With PBEsol, we obtain for Na<sub>3</sub>Ga (P4/mmm, #123) a volumetric mass density of 2.020 g/cc, a mean NN distance of 3.202 Å, a lattice parameter a of 3.491 Å, a unit-cell edge length c of 9.359 Å and a Na-site bond distance averaged over the first neighbor shell of 3.524 Å. With PBEsol, we obtain for CoIr (P3m1, #156) a volumetric mass density of 16.67 g/cc, a mean NN distance of 2.495 Å, a lattice parameter a of 2.641 Å, a unit-cell edge length c of 8.282 Å and an average Ir-site bond length (12 nearest neighbors) of 2.646 Å. With r2SCAN, we obtain for Re<sub>3</sub>Ir (Pm-3m, #221) a volumetric mass density of 21.45 g/cc, a mean NN distance of 2.739 Å, a lattice parameter a of 3.874 Å and an average Re-site bond length (12 nearest neighbors) of 2.739 Å. With r2SCAN, we obtain for ordered Mg<sub>0.4</sub>Hg<sub>0.2</sub>Zn<sub>0.4</sub>S (I-4m2, #119) a volumetric mass density of 4.084 g/cc, a mean NN distance of 2.398 Å, a lattice parameter a of 3.944 Å, a unit-cell edge length c of 28.24 Å and an average S-site bond length (4 nearest neighbors) of 2.428 Å. Calculations on V<sub>7</sub>Co (Pm-3, #200) with r2SCAN yield a volumetric mass density of 6.689 g/cc, a mean NN distance of 2.389 Å, a lattice parameter a of 4.690 Å and a V-site bond distance averaged over the first neighbor shell of 2.713 Å. With r2SCAN+rVV10, we obtain for ordered Hf<sub>0.8</sub>Ti<sub>0.2</sub>Se<sub>1.6</sub>Te<sub>0.4</sub> (P3m1, #156) a volumetric mass density of 7.114 g/cc, a mean NN distance of 2.674 Å, a lattice parameter a of 3.755 Å, a unit-cell edge length c of 31.52 Å and an average Ti-site bond length (6 nearest neighbors) of 2.602 Å. With r2SCAN, we obtain for Li<sub>3</sub>AuF<sub>6</sub> (R3, #146) a volumetric mass density of 5.231 g/cc, a mean NN distance of 1.952 Å, a lattice parameter a of 5.124 Å, a unit-cell edge length c of 13.89 Å and an average Au-site bond length (6 nearest neighbors) of 2.129 Å. Calculations on Ba<sub>2</sub>AuSe<sub>2</sub>Br (R-3m, #166) with r2SCAN yield a volumetric mass density of 5.011 g/cc, a mean NN distance of 2.866 Å, a lattice parameter a of 5.503 Å, a unit-cell edge length c of 26.89 Å and a Se-site bond distance averaged over the first neighbor shell of 2.405 Å. With r2SCAN, we obtain for Ta<sub>5</sub>VAg<sub>2</sub> (P-4m2, #115) a volumetric mass density of 14.04 g/cc, a mean NN distance of 2.649 Å, a lattice parameter a of 5.193 Å, a unit-cell edge length c of 5.140 Å and an average Ag-site bond length (12 nearest neighbors) of 2.893 Å. With r2SCAN, we obtain for Ca2PtPdPb4 (Amm2) a volumetric mass density of 9.957 g/cc, a mean NN distance of 2.923 Å, a lattice parameter a of 7.818 Å, a b of 4.537 Å, a unit-cell edge length c of 11.38 Å and an average Ca-site bond length (13 nearest neighbors) of 3.487 Å. With HSE06, we obtain for BeTiIrGa (F-43m) a volumetric mass density of 10.01 g/cc, a mean NN distance of 2.580 Å, a lattice parameter a of 5.959 Å and an average Be-site bond length (8 nearest neighbors) of 2.580 Å. With PBEsol, we obtain for Ge3AsO4F3 (P1) a volumetric mass density of 3.575 g/cc, a mean NN distance of 1.814 Å, a lattice parameter a of 4.663 Å, a b of 6.877 Å, a unit-cell edge length c of 7.043 Å and an average As-site bond length (4 nearest neighbors) of 1.715 Å. With r2SCAN, we obtain for HfFeRhIn (P-42m) a volumetric mass density of 11.95 g/cc, a mean NN distance of 2.718 Å, a lattice parameter a of 6.311 Å and a unit-cell edge length c of 6.311 Å. Calculations on ordered LaP<sub>2</sub>O<sub>4</sub>Br<sub>0.5</sub>Cl<sub>0.5</sub> (I4/mmm, #139) with r2SCAN yield a volumetric mass density of 4.713 g/cc, a mean NN distance of 2.175 Å, a lattice parameter a of 5.077 Å, a unit-cell edge length c of 17.63 Å and an average P-site bond length (4 nearest neighbors) of 1.957 Å. Calculations on PbTa<sub>2</sub>O<sub>6</sub> (Pmma, #51) with r2SCAN yield a volumetric mass density of 8.543 g/cc, a mean NN distance of 2.029 Å, a lattice parameter a of 10.37 Å, a b of 3.889 Å, a unit-cell edge length c of 6.415 Å and an average Ta-site bond length (6 nearest neighbors) of 1.986 Å. Calculations on TiMo<sub>2</sub>TaO<sub>8</sub> (P-6m2, #187) with r2SCAN+rVV10 yield a volumetric mass density of 6.617 g/cc, a mean NN distance of 2.033 Å, a lattice parameter a of 2.863 Å, a unit-cell edge length c of 19.39 Å and an average O-site bond length (3 nearest neighbors) of 2.033 Å. With PBEsol, we obtain for Mg2AuInS4 (Amm2) a volumetric mass density of 4.422 g/cc and a mean NN distance of 2.410 Å. With PBEsol, we obtain for RhCo<sub>5</sub> (P-62m, #189) a volumetric mass density of 9.993 g/cc, a mean NN distance of 2.477 Å, a lattice parameter a of 4.349 Å, a unit-cell edge length c of 4.033 Å and an average Rh-site bond length (12 nearest neighbors) of 2.510 Å. With r2SCAN, we obtain for IrCu<sub>15</sub> (P-6m2, #187) a volumetric mass density of 10.16 g/cc, a mean NN distance of 2.530 Å, a lattice parameter a of 5.099 Å, a unit-cell edge length c of 8.311 Å and an average Ir-site bond length (12 nearest neighbors) of 2.561 Å. With HSE06, we obtain for SrAg<sub>2</sub>S<sub>2</sub> (C2/c, #15) a volumetric mass density of 5.186 g/cc, a mean NN distance of 2.616 Å, a lattice parameter a of 4.770 Å, a b of 15.72 Å, a unit-cell edge length c of 6.284 Å and an interaxial angle β in the conventional cell of 92.57 deg. Calculations on FeGaIn (Pmmm, #47) (AFM, alternating (100) planes) with PBEsol yield a volumetric mass density of 7.982 g/cc and a mean NN distance of 2.507 Å. Calculations on Sc<sub>2</sub>NiAg (P4/mmm, #123) with PBEsol yield a volumetric mass density of 6.158 g/cc, a mean NN distance of 2.772 Å, a lattice parameter a of 3.188 Å, a unit-cell edge length c of 6.806 Å and an average Ni-site bond length (8 nearest neighbors) of 2.717 Å. With r2SCAN, we obtain for La2Pt3Cd3 (Amm2) a volumetric mass density of 10.86 g/cc, a mean NN distance of 2.906 Å, a lattice parameter a of 4.630 Å, a b of 6.030 Å, a unit-cell edge length c of 13.15 Å and a Cd-site bond distance averaged over the first neighbor shell of 2.998 Å. Calculations on Li<sub>2</sub>Ti<sub>3</sub>VO<sub>8</sub> (P4<sub>3</sub>32, #212) with r2SCAN (remark: not the ground state) yield a volumetric mass density of 3.828 g/cc, a mean NN distance of 1.960 Å, a lattice parameter a of 8.357 Å and an average V-site bond length (6 nearest neighbors) of 2.059 Å. Calculations on MgCrGaO<sub>4</sub> (Imma, #74) with r2SCAN (remark: not the ground state) yield a volumetric mass density of 4.912 g/cc, a mean NN distance of 1.912 Å, a lattice parameter a of 5.817 Å, a b of 5.889 Å, a unit-cell edge length c of 8.290 Å and an average Cr-site bond length (6 nearest neighbors) of 2.002 Å. Calculations on Ag5Zn3 (P2/m) with r2SCAN yield a volumetric mass density of 9.534 g/cc, a mean NN distance of 2.690 Å, a lattice parameter a of 6.974 Å, a b of 2.946 Å, a unit-cell edge length c of 7.031 Å and an interaxial angle β in the conventional cell of 117.5 deg. With r2SCAN, we obtain for MgMn2O4 (R3m) (remark: not the ground state) a volumetric mass density of 4.415 g/cc, a mean NN distance of 1.968 Å, a lattice parameter a of 5.964 Å, a unit-cell edge length c of 14.52 Å and a Mn-site bond distance averaged over the first neighbor shell of 1.995 Å. Calculations on La3Cu3Bi4 (I-43d) (+2% uniaxial strain along [110]) with r2SCAN yield a volumetric mass density of 9.255 g/cc, a mean NN distance of 2.879 Å, a shortest La–neighbor distance in the first coordination shell of 3.083 Å, a distance from La to its farthest first-shell neighbor of 3.607 Å and a mean strain normal to the load axis of -0.441 %. With r2SCAN, we obtain for TiNb<sub>3</sub>P<sub>4</sub> (Pmm2, #25) a volumetric mass density of 6.115 g/cc, a mean NN distance of 2.504 Å, a lattice parameter a of 3.202 Å, a b of 4.293 Å, a unit-cell edge length c of 8.897 Å and an average P-site bond length (2 nearest neighbors) of 2.504 Å. Calculations on Ta<sub>2</sub>W<sub>6</sub>NbCr (Amm2, #38) with r2SCAN yield a volumetric mass density of 16.68 g/cc, a mean NN distance of 2.712 Å, a lattice parameter a of 3.173 Å, a b of 4.507 Å, a unit-cell edge length c of 22.42 Å and an average Cr-site bond length (8 nearest neighbors) of 2.714 Å. With r2SCAN, we obtain for Si<sub>7</sub>Ge<sub>5</sub> (Cm, #8) a volumetric mass density of 4.619 g/cc, a mean NN distance of 2.499 Å, a lattice parameter a of 5.556 Å, a b of 4.945 Å, a unit-cell edge length c of 14.87 Å and an interaxial angle β in the conventional cell of 100.0 deg. With r2SCAN, we obtain for ZrAgSn (I4/mmm, #139) a volumetric mass density of 8.315 g/cc, a mean NN distance of 2.911 Å, a lattice parameter a of 4.114 Å, a unit-cell edge length c of 15.00 Å and an average Sn-site bond length (9 nearest neighbors) of 2.926 Å.